First-principles data

1. In3PS2 [P3m1]: r2SCAN+rVV10 electron effective mass for density of states calculations 0.13 m₀, m*_e along the lightest axis 0.09 m₀, largest principal value of the conduction-band effective mass tensor 0.17 m₀, energy separation to the next conduction band at the CBM 1.45 eV, hole DOS mass 0.71 m₀, hole effective mass in the lightest direction 0.12 m₀
2. caesium manganese bromide (CsMnBr3) [P63/mmc]: r2SCAN+U+rVV10 electron effective mass for density of states calculations 2.89 m₀, smallest splitting between the lowest and next conduction bands near the conduction band minimum 0.00 eV, m*_e along the lightest axis 2.70 m₀, largest principal value of the conduction-band effective mass tensor 18.72 m₀, energy separation to the next conduction band at the CBM 0.14 eV, hole DOS mass 6.30 m₀
3. rhodium bromide (RhBr3) [C2/m]: r2SCAN+rVV10 electron effective mass for density of states calculations 2.35 m₀, m*_e along the lightest axis 0.78 m₀, largest principal value of the conduction-band effective mass tensor 3.11 m₀, energy separation to the next conduction band at the CBM 0.26 eV, hole DOS mass 2.26 m₀, hole effective mass in the lightest direction 1.45 m₀
4. Tl2PbSe2 [R-3m]: r2SCAN+rVV10 electron effective mass for density of states calculations 1.32 m₀, m*_e along the lightest axis 0.13 m₀, largest principal value of the conduction-band effective mass tensor 0.29 m₀, energy separation to the next conduction band at the CBM 1.76 eV, hole DOS mass 0.13 m₀, hole effective mass in the lightest direction 0.14 m₀
5. CaZn2N2 [P-3m1]: r2SCAN electron effective mass for density of states calculations 0.16 m₀, m*_e along the lightest axis 0.17 m₀, largest principal value of the conduction-band effective mass tensor 0.17 m₀, energy separation to the next conduction band at the CBM 2.59 eV, hole DOS mass 1.37 m₀, hole effective mass in the lightest direction 0.58 m₀
6. MnSbSe2Cl [C2/m]: r2SCAN+rVV10 electron effective mass for density of states calculations 0.47 m₀, m*_e along the lightest axis 0.18 m₀, largest principal value of the conduction-band effective mass tensor 0.94 m₀, energy separation to the next conduction band at the CBM 0.66 eV, hole DOS mass 1.87 m₀, hole effective mass in the lightest direction 0.42 m₀
7. KCu2VSe4 [Ama2]: r2SCAN electron effective mass for density of states calculations 5.329 m₀, m*_e along the lightest axis 2.20 m₀, largest principal value of the conduction-band effective mass tensor 9.38 m₀, energy separation to the next conduction band at the CBM 0.07 eV, hole DOS mass 1.739 m₀, hole effective mass in the lightest direction 0.871 m₀
8. NbO2I [Ama2]: r2SCAN electron effective mass for density of states calculations 0.95 m₀, m*_e along the lightest axis 0.39 m₀, largest principal value of the conduction-band effective mass tensor 5.44 m₀, energy separation to the next conduction band at the CBM 0.41 eV, hole DOS mass 1.80 m₀, hole effective mass in the lightest direction 0.46 m₀
9. NbHSeS [P63mc]: r2SCAN electron effective mass for density of states calculations 2.24 m₀, m*_e along the lightest axis 0.57 m₀, largest principal value of the conduction-band effective mass tensor 0.79 m₀, energy separation to the next conduction band at the CBM 0.53 eV, hole DOS mass 2.68 m₀, hole effective mass in the lightest direction 0.79 m₀
10. ZnTiN2 [I-42d]: r2SCAN electron effective mass for density of states calculations 0.74 m₀, m*_e along the lightest axis 0.71 m₀, largest principal value of the conduction-band effective mass tensor 0.86 m₀, energy separation to the next conduction band at the CBM 1.47 eV, hole DOS mass 2.74 m₀, hole effective mass in the lightest direction 1.00 m₀
11. CsSnI2Cl [Pmc21]: r2SCAN+rVV10 electron effective mass for density of states calculations 0.47 m₀, m*_e along the lightest axis 0.06 m₀, largest principal value of the conduction-band effective mass tensor 1.52 m₀, energy separation to the next conduction band at the CBM 0.52 eV, hole DOS mass 0.16 m₀, hole effective mass in the lightest direction 0.08 m₀
12. α-NaFeO2-type SrHfN2 [R-3m]: r2SCAN electron effective mass for density of states calculations 0.77 m₀, m*_e along the lightest axis 0.28 m₀, largest principal value of the conduction-band effective mass tensor 0.30 m₀, energy separation to the next conduction band at the CBM 4.79 eV, hole DOS mass 0.94 m₀, hole effective mass in the lightest direction 0.42 m₀
13. half-Heusler HfPtSn: r2SCAN+rVV10 electron effective mass for density of states calculations 1.75 m₀, m*_e along the lightest axis 0.75 m₀, largest principal value of the conduction-band effective mass tensor 0.751 m₀, energy separation to the next conduction band at the CBM 0.80 eV, hole DOS mass 2.52 m₀, hole effective mass in the lightest direction 0.639 m₀
14. thallous selenite (Tl2SeO3) [P321]: r2SCAN+rVV10 electron effective mass for density of states calculations 2.74 m₀, m*_e along the lightest axis 0.72 m₀, largest principal value of the conduction-band effective mass tensor 1.05 m₀, energy separation to the next conduction band at the CBM 0.68 eV, hole DOS mass 1.02 m₀, hole effective mass in the lightest direction 0.36 m₀
15. zirconium(II) iodide (ZrI2) [R3m]: r2SCAN electron effective mass for density of states calculations 1.85 m₀, m*_e along the lightest axis 0.50 m₀, largest principal value of the conduction-band effective mass tensor 0.61 m₀, energy separation to the next conduction band at the CBM 1.16 eV, hole DOS mass 2.80 m₀, hole effective mass in the lightest direction 0.42 m₀
16. ScCr2Ga [Fm-3m]: r2SCAN+rVV10 electron effective mass for density of states calculations 2.64 m₀, m*_e along the lightest axis 0.71 m₀, largest principal value of the conduction-band effective mass tensor 0.71 m₀, energy separation to the next conduction band at the CBM 0.64 eV, hole DOS mass 1.62 m₀, hole effective mass in the lightest direction 0.81 m₀
17. ScTeI [F-43m]: r2SCAN+D4 electron effective mass for density of states calculations 1.15 m₀, smallest splitting between the lowest and next conduction bands near the conduction band minimum 0.00 eV, m*_e along the lightest axis 0.76 m₀, largest principal value of the conduction-band effective mass tensor 0.76 m₀, energy separation to the next conduction band at the CBM 0.00 eV, hole DOS mass 2.55 m₀
18. Tl2Ba2O5 [Pnma]: r2SCAN electron effective mass for density of states calculations 1.79 m₀, m*_e along the lightest axis 0.78 m₀, largest principal value of the conduction-band effective mass tensor 1.35 m₀, energy separation to the next conduction band at the CBM 0.72 eV, hole DOS mass 0.65 m₀, hole effective mass in the lightest direction 0.53 m₀
19. silver antimony diselenide (AgSbSe2) [Fd-3m]: r2SCAN electron effective mass for density of states calculations 0.74 m₀, m*_e along the lightest axis 0.19 m₀, largest principal value of the conduction-band effective mass tensor 0.19 m₀, energy separation to the next conduction band at the CBM 0.31 eV, hole DOS mass 2.45 m₀, hole effective mass in the lightest direction 0.36 m₀
20. FeRuP8 [C2]: r2SCAN electron effective mass for density of states calculations 1.788 m₀, m*_e along the lightest axis 0.25 m₀, largest principal value of the conduction-band effective mass tensor 2.20 m₀, energy separation to the next conduction band at the CBM 1.00 eV, hole DOS mass 0.596 m₀, hole effective mass in the lightest direction 0.409 m₀
21. Ca5Ge5H2Br14 [P3m1]: r2SCAN electron effective mass for density of states calculations 0.29 m₀, m*_e along the lightest axis 0.23 m₀, energy separation to the next conduction band at the CBM 0.19 eV, hole DOS mass 0.80 m₀, hole effective mass in the lightest direction 0.46 m₀, smallest splitting between the lowest and next conduction bands near the conduction band minimum 0.19 eV
22. BaCdO2 [Cmcm]: r2SCAN electron effective mass for density of states calculations 0.46 m₀, m*_e along the lightest axis 0.39 m₀, largest principal value of the conduction-band effective mass tensor 0.53 m₀, energy separation to the next conduction band at the CBM 2.38 eV, hole DOS mass 3.45 m₀, hole effective mass in the lightest direction 0.64 m₀
23. monoclinic zinc diarsenide: r2SCAN+rVV10 electron effective mass for density of states calculations 0.17 m₀, m*_e along the lightest axis 0.10 m₀, largest principal value of the conduction-band effective mass tensor 0.29 m₀, energy separation to the next conduction band at the CBM 0.50 eV, hole DOS mass 0.89 m₀, hole effective mass in the lightest direction 0.12 m₀ [observed: electron mass = 0.35 m_e (monoclinic), hole mass = 2.45 m_e (monoclinic)]
24. LiBaSb [P63/mmc]: r2SCAN+rVV10 electron effective mass for density of states calculations 1.12 m₀, m*_e along the lightest axis 0.32 m₀, largest principal value of the conduction-band effective mass tensor 0.84 m₀, energy separation to the next conduction band at the CBM 0.48 eV, hole DOS mass 0.62 m₀, hole effective mass in the lightest direction 0.34 m₀
25. AlPS4 [P-42c]: r2SCAN electron effective mass for density of states calculations 0.82 m₀, lowest eigenvalue of the electron effective-mass tensor at the r2SCAN level 0.73 m₀, largest principal value of the conduction-band effective mass tensor 1.13 m₀, energy separation to the next conduction band at the CBM 0.75 eV, hole DOS mass 3.17 m₀, hole effective mass in the lightest direction 1.47 m₀
26. ScSI [Pmmn]: r2SCAN+D4 electron effective mass for density of states calculations 5.70 m₀, smallest splitting between the lowest and next conduction bands near the conduction band minimum 0.00 eV, m*_e along the lightest axis 0.85 m₀, largest principal value of the conduction-band effective mass tensor 6.19 m₀, energy separation to the next conduction band at the CBM 0.61 eV, hole DOS mass 0.66 m₀
27. Tl3AsS3 [R3m]: r2SCAN+rVV10 electron effective mass for density of states calculations 0.40 m₀, m*_e along the lightest axis 0.39 m₀, largest principal value of the conduction-band effective mass tensor 0.45 m₀, energy separation to the next conduction band at the CBM 1.16 eV, hole DOS mass 1.38 m₀, hole effective mass in the lightest direction 0.38 m₀
28. LiAgO [Cmme]: r2SCAN electron effective mass for density of states calculations 1.606 m₀, m*_e along the lightest axis 0.782 m₀, largest principal value of the conduction-band effective mass tensor 2.032 m₀, energy separation to the next conduction band at the CBM 1.77 eV, hole DOS mass 0.92 m₀, hole effective mass in the lightest direction 0.457 m₀
29. RbCrSCl [P4/nmm]: r2SCAN+rVV10 electron effective mass for density of states calculations 2.13 m₀, m*_e along the lightest axis 0.78 m₀, energy separation to the next conduction band at the CBM 0.00 eV, hole DOS mass 4.50 m₀, hole effective mass in the lightest direction 3.95 m₀, vertical energy spacing from the valence band edge to the next band below 0.62 eV
30. Lu2Sn2O7 [Fd-3m]: r2SCAN electron effective mass for density of states calculations 0.34 m₀, m*_e along the lightest axis 0.34 m₀, largest principal value of the conduction-band effective mass tensor 0.34 m₀, energy separation to the next conduction band at the CBM 2.09 eV, hole DOS mass 4.76 m₀, hole effective mass in the lightest direction 1.91 m₀
31. SmCrO3 [Pnma]: r2SCAN electron effective mass for density of states calculations 3.95 m₀, m*_e along the lightest axis 1.14 m₀, largest principal value of the conduction-band effective mass tensor 1.17 m₀, energy separation to the next conduction band at the CBM 0.02 eV, hole DOS mass 7.97 m₀, hole effective mass in the lightest direction 4.12 m₀
32. Sr3O2I2 [C2/m]: r2SCAN+rVV10 electron effective mass for density of states calculations 0.56 m₀, m*_e along the lightest axis 0.50 m₀, largest principal value of the conduction-band effective mass tensor 0.87 m₀, energy separation to the next conduction band at the CBM 0.95 eV, hole DOS mass 12.75 m₀, hole effective mass in the lightest direction 3.18 m₀